| crystal | symmetry | theory | lowest optical phonon at the zone centre (negative if imaginary) [cm⁻¹] |
|---|---|---|---|
| TiNH | F-43m | HSE | 88.60 |